Computed values

When BaAg2VSe2S2 (space group C2) is calculated with GGA-PBEsol, the crystal density is 5.442 g/cc, the average nearest-neighbor distance ⟨dNN⟩ is 2.445 Å, the lattice parameter a is 9.600 Å, the unit cell dimension b is 8.085 Å, the unit-cell edge length c is 6.589 Å and the β angle of the conventional unit cell is 131.7 degrees.
When monoclinic ordered ScTa0.25Nb0.75O4 (space group C2, monoclinic) is calculated with r²SCAN, the crystal density is 5.282 g/cc, the average nearest-neighbor distance ⟨dNN⟩ is 1.942 Å, the lattice parameter a is 9.621 Å, the unit cell dimension b is 11.42 Å, the unit-cell edge length c is 7.023 Å and the β angle of the conventional unit cell is 133.1 degrees.
When monoclinic ordered BaMo0.5W2.5Se3 (space group Pm, monoclinic) is calculated with r²SCAN, the crystal density is 9.152 g/cc, the average nearest-neighbor distance ⟨dNN⟩ is 2.776 Å, the lattice parameter a is 9.069 Å, the unit cell dimension b is 4.486 Å, the unit-cell edge length c is 9.072 Å and the β angle of the conventional unit cell is 119.9 degrees.
When monoclinic VFe5C2 (space group P21, monoclinic) is calculated with r²SCAN (remark: doubtful), the crystal density is 7.428 g/cc, the average nearest-neighbor distance ⟨dNN⟩ is 2.029 Å, the lattice parameter a is 4.583 Å, the unit cell dimension b is 6.619 Å, the unit-cell edge length c is 5.221 Å and the β angle of the conventional unit cell is 90.42 degrees.
We ran r²SCAN on cubic InAu (space group Pm-3m, cubic) and found that its crystal density is 12.50 g/cc, its average nearest-neighbor distance ⟨dNN⟩ is 2.997 Å, its mean nearest-neighbour (NN) distance of gold for a coordination number of 8 is 2.997 Å and its mean nearest-neighbour (NN) distance of indium for a coordination number of 8 is 2.997 Å.
We ran r²SCAN on monoclinic ordered Ba0.5Sr0.5Ca2P2 (space group C2/m, monoclinic) and found that its crystal density is 2.828 g/cc, its average nearest-neighbor distance ⟨dNN⟩ is 2.945 Å, its lattice parameter a is 17.41 Å, its unit cell dimension b is 4.742 Å, its unit-cell edge length c is 8.208 Å and its β angle of the conventional unit cell is 118.1 degrees.
When orthorhombic Ti4PdPt3 (space group Fmm2, orthorhombic) is calculated with r²SCAN, the crystal density is 11.86 g/cc, the average nearest-neighbor distance ⟨dNN⟩ is 2.724 Å, the lattice parameter a is 5.534 Å, the unit cell dimension b is 9.210 Å, the unit-cell edge length c is 9.702 Å and the mean nearest-neighbour (NN) distance of platinum for a coordination number of 12 is 2.795 Å.
We ran r²SCAN on monoclinic RhPd4Pt4 (space group Cm, monoclinic) and found that its crystal density is 16.18 g/cc, its average nearest-neighbor distance ⟨dNN⟩ is 2.742 Å, its lattice parameter a is 11.72 Å, its unit cell dimension b is 3.913 Å, its unit-cell edge length c is 8.275 Å and its β angle of the conventional unit cell is 134.9 degrees.
We ran r²SCAN on cubic ordered Sr3Al0.5In0.5O (space group Fm-3m, cubic) and found that its crystal density is 4.156 g/cc, its average nearest-neighbor distance ⟨dNN⟩ is 2.810 Å, its lattice parameter a is 10.38 Å, its mean nearest-neighbour (NN) distance of indium for a coordination number of 12 is 3.670 Å and its mean nearest-neighbour (NN) distance of aluminum for a coordination number of 12 is 3.670 Å.
When monoclinic Mn2Hf3S8 (space group C2/m, monoclinic) is calculated with HSE06, the crystal density is 5.325 g/cc, the average nearest-neighbor distance ⟨dNN⟩ is 2.494 Å, the unit cell dimension b is 7.291 Å, the unit-cell edge length c is 6.399 Å, the β angle of the conventional unit cell is 96.73 degrees and the mean nearest-neighbour (NN) distance of hafnium for a coordination number of 6 is 2.535 Å.
When Hf2Zr2GaSi (space group C2) is calculated with r²SCAN, the crystal density is 9.047 g/cc, the average nearest-neighbor distance ⟨dNN⟩ is 2.773 Å, the lattice parameter a is 8.495 Å, the unit cell dimension b is 6.647 Å, the unit-cell edge length c is 5.295 Å and the β angle of the conventional unit cell is 128.5 degrees.
When trigonal Mg2MnBr6 (space group P-31m, trigonal) is calculated with r²SCAN+rVV10, the crystal density is 4.059 g/cc, the average nearest-neighbor distance ⟨dNN⟩ is 2.672 Å, the lattice parameter a is 6.635 Å, the unit-cell edge length c is 6.256 Å and the mean nearest-neighbour (NN) distance of bromine for a coordination number of 3 is 2.675 Å.
When monoclinic SrCaAuAsO6 (space group Cm, monoclinic) is calculated with HSE06, the crystal density is 6.485 g/cc, the average nearest-neighbor distance ⟨dNN⟩ is 1.957 Å, the lattice parameter a is 10.49 Å, the unit cell dimension b is 5.236 Å, the unit-cell edge length c is 4.998 Å and the β angle of the conventional unit cell is 112.4 degrees.
We ran r²SCAN on Cr4Fe8Al3Ga (space group P-43m) and found that its crystal density is 6.618 g/cc, its average nearest-neighbor distance ⟨dNN⟩ is 2.540 Å, its lattice parameter a is 5.868 Å, its mean nearest-neighbour (NN) distance of aluminum for a coordination number of 8 is 2.541 Å and its mean nearest-neighbour (NN) distance of gallium for a coordination number of 8 is 2.541 Å.
We ran r²SCAN on TiNb2Si3Ge3 (space group C2) and found that its crystal density is 6.508 g/cc, its average nearest-neighbor distance ⟨dNN⟩ is 2.612 Å, its lattice parameter a is 4.854 Å, its unit cell dimension b is 8.434 Å, its unit-cell edge length c is 6.679 Å and its β angle of the conventional unit cell is 90.14 degrees.
We ran r²SCAN on monoclinic Y4N2SSe2 (space group C2/m, monoclinic) and found that its crystal density is 4.752 g/cc, its average nearest-neighbor distance ⟨dNN⟩ is 2.389 Å, its lattice parameter a is 13.26 Å, its unit cell dimension b is 3.904 Å, its unit-cell edge length c is 10.07 Å and its β angle of the conventional unit cell is 129.7 degrees.
We ran GGA-PBEsol on orthorhombic ordered Ta0.25Nb0.75NiPt (space group Pmm2, orthorhombic) and found that its crystal density is 14.38 g/cc, its average nearest-neighbor distance ⟨dNN⟩ is 2.639 Å, its lattice parameter a is 3.772 Å, its unit cell dimension b is 8.210 Å, its unit-cell edge length c is 5.500 Å and its mean nearest-neighbour (NN) distance of niobium for a coordination number of 12 is 2.727 Å.
When TiSn2TaSe6S2 (space group Pm) is calculated with r²SCAN+D3(BJ), the crystal density is 5.747 g/cc, the average nearest-neighbor distance ⟨dNN⟩ is 2.547 Å, the lattice parameter a is 6.043 Å, the unit cell dimension b is 3.635 Å, the unit-cell edge length c is 13.21 Å and the β angle of the conventional unit cell is 90.14 degrees.
We ran r²SCAN on monoclinic ordered Si0.5Ge0.5C (space group Cm, monoclinic) and found that its crystal density is 4.664 g/cc, its average nearest-neighbor distance ⟨dNN⟩ is 1.908 Å, its lattice parameter a is 31.44 Å, its unit cell dimension b is 3.154 Å, its unit-cell edge length c is 5.458 Å and its β angle of the conventional unit cell is 99.98 degrees.
When monoclinic YLuS2Te (space group C2, monoclinic) is calculated with r²SCAN, the crystal density is 5.170 g/cc, the average nearest-neighbor distance ⟨dNN⟩ is 2.753 Å, the mean nearest-neighbour (NN) distance of lutetium for a coordination number of 6 is 2.795 Å and the mean nearest-neighbour (NN) distance of yttrium for a coordination number of 6 is 2.831 Å.
We ran r²SCAN on orthorhombic V2NiRh (space group Cmcm, orthorhombic) and found that its crystal density is 8.647 g/cc, its average nearest-neighbor distance ⟨dNN⟩ is 2.463 Å, its mean nearest-neighbour (NN) distance of rhodium for a coordination number of 13 is 2.669 Å and its mean nearest-neighbour (NN) distance of nickel for a coordination number of 13 is 2.667 Å.
When orthorhombic AgNi2Pd2Sn (space group Imm2, orthorhombic) is calculated with r²SCAN, the crystal density is 10.16 g/cc, the average nearest-neighbor distance ⟨dNN⟩ is 2.566 Å, the lattice parameter a is 4.798 Å, the unit cell dimension b is 5.513 Å, the unit-cell edge length c is 6.881 Å and the mean nearest-neighbour (NN) distance of nickel for a coordination number of 6 is 2.473 Å.
We ran GGA-PBEsol on monoclinic NiCu2Sn2Sb2 (space group Cm, monoclinic) and found that its crystal density is 8.083 g/cc, its average nearest-neighbor distance ⟨dNN⟩ is 2.580 Å, its mean nearest-neighbour (NN) distance of tin for a coordination number of 6 is 2.779 Å and its mean nearest-neighbour (NN) distance of antimony for a coordination number of 6 is 2.775 Å.
We ran GGA-PBEsol on CuAg3Pb2Te6 (space group P1) and found that its crystal density is 6.734 g/cc, its average nearest-neighbor distance ⟨dNN⟩ is 2.675 Å, its lattice parameter a is 7.738 Å, its unit cell dimension b is 7.743 Å, its unit-cell edge length c is 7.802 Å and its mean nearest-neighbour (NN) distance of copper for a coordination number of 4 is 2.536 Å.
We ran r²SCAN+rVV10 on Mo2SSe3 (space group Pm) and found that its crystal density is 6.190 g/cc, its average nearest-neighbor distance ⟨dNN⟩ is 2.478 Å, its lattice parameter a is 5.927 Å, its unit cell dimension b is 3.260 Å, its unit-cell edge length c is 6.398 Å and its β angle of the conventional unit cell is 90.09 degrees.
We ran r²SCAN on TaCrMo4C4 (space group P2/m) and found that its crystal density is 9.574 g/cc, its average nearest-neighbor distance ⟨dNN⟩ is 2.111 Å, its lattice parameter a is 5.200 Å, its unit cell dimension b is 3.034 Å, its unit-cell edge length c is 7.506 Å and its β angle of the conventional unit cell is 103.2 degrees.
When monoclinic ordered Bi3Te1.5S2.5 (space group Cm, monoclinic) is calculated with r²SCAN+D3(BJ), the crystal density is 7.259 g/cc, the average nearest-neighbor distance ⟨dNN⟩ is 2.833 Å, the lattice parameter a is 26.16 Å, the unit cell dimension b is 4.184 Å, the unit-cell edge length c is 7.547 Å and the β angle of the conventional unit cell is 95.45 degrees.
When monoclinic MgZnGeSi2O8 (space group Cm, monoclinic) is calculated with r²SCAN, the crystal density is 4.167 g/cc, the average nearest-neighbor distance ⟨dNN⟩ is 1.710 Å, the lattice parameter a is 12.34 Å, the unit cell dimension b is 2.945 Å, the unit-cell edge length c is 9.394 Å and the β angle of the conventional unit cell is 126.0 degrees.
We ran r²SCAN on cubic Zn2Se3O (space group Pn-3m, cubic) and found that its crystal density is 5.791 g/cc, its average nearest-neighbor distance ⟨dNN⟩ is 2.614 Å, its lattice parameter a is 6.037 Å, its mean nearest-neighbour (NN) distance of oxygen for a coordination number of 4 is 2.614 Å and its mean nearest-neighbour (NN) distance of selenium for a coordination number of 4 is 2.614 Å.
We ran r²SCAN on Zn4CuAg3 (space group R-3m) and found that its crystal density is 9.002 g/cc, its average nearest-neighbor distance ⟨dNN⟩ is 2.746 Å, its lattice parameter a is 5.572 Å, its unit-cell edge length c is 13.35 Å, its mean nearest-neighbour (NN) distance of silver for a coordination number of 12 is 2.766 Å and its mean nearest-neighbour (NN) distance of copper for a coordination number of 12 is 2.766 Å.
When monoclinic ordered Rb0.5K0.5Ba2BiO5 (space group C2/m, monoclinic) is calculated with HSE06, the crystal density is 6.145 g/cc, the average nearest-neighbor distance ⟨dNN⟩ is 2.329 Å, the lattice parameter a is 7.803 Å, the unit cell dimension b is 12.11 Å, the unit-cell edge length c is 7.803 Å and the β angle of the conventional unit cell is 113.5 degrees.
When tetragonal BaPb3SeS3 (space group I4/mmm, tetragonal) is calculated with HSE06, the crystal density is 6.698 g/cc, the average nearest-neighbor distance ⟨dNN⟩ is 2.991 Å, the lattice parameter a is 6.142 Å, the unit-cell edge length c is 24.55 Å, the mean nearest-neighbour (NN) distance of sulfur for a coordination number of 6 is 3.065 Å and the mean nearest-neighbour (NN) distance of selenium for a coordination number of 6 is 3.087 Å.